When an S atom (bonded to H and C, and to Ta of the surface) of intact adsorbed MeSH on bare, distorted (100) surface of cubic TaN (adsorption density 0.65 nm⁻²) is calculated with r²SCAN+rVV10 (remark: the thin slab distorts; the surface is metastable, as it has a lower form), the length of the S–H bond is 1.36 angstrom, the length of the S–C bond is 1.81 angstrom, the r(S_ads–Ta_surf) is 2.62 angstrom and the height above the topmost non-hydrogen atom of the adsorbate-free surface is 2.0 angstrom.
We ran r²SCAN+rVV10 on an S atom (bonded to H and C, and to Ta of the surface) of intact adsorbed EtSH on a-Ta2O5 with OH coverage of 4.7 nm⁻² (adsorption density 0.79 nm⁻²) (remark: one small patch, and a learned potential made the glass; the surface is metastable, as it has a lower form) and found that its length of the S–H bond is 1.34 angstrom, its length of the S–C bond is 1.83 angstrom, its r(S_ads–Ta_surf) is 2.86 angstrom and its height above the topmost non-hydrogen atom of the adsorbate-free surface is -1.3 angstrom.